Computed values

intermetallic CrPd4Au3 (I4/mmm, #139), spins alternating (101) planes by r2SCAN => net spin moment 0.0 μB per atom
intermetallic LaErNi4Ga2 (P-6m2, #187) by r2SCAN => net spin moment 0.4 μB per atom
hexagonal tricobalt nitride, spins ferromagnetic by PBEsol+SOC => net spin moment 0.7 μB per atom
manganese cobalt niobium oxide (Mn2Co2Nb2O9) (P1, #1) by r2SCAN => net spin moment 0.0 μB per atom
ZnCoBa2O2S2 (P3m1, #156), +2.4% biaxial strain in the (0001) plane by HSE06 => net spin moment 0.4 μB per atom
hafnium titanium bromide (HfTiBr6) (P-31m, #162) by r2SCAN+D3(BJ) (remark: doubtful: the k-mesh, or the interpolation on it, may be too coarse) => net spin moment 0.1 μB per atom
intermetallic Co2NiCu (P21/m, #11), +3% uniaxial strain along [100] by PBEsol => net spin moment 0.9 μB per atom
cesium iridium fluoride (CsIrF6) (R-3m, #166), +1.5% uniaxial strain along [0001], other dimensions held by HSEsol => net spin moment 0.2 μB per atom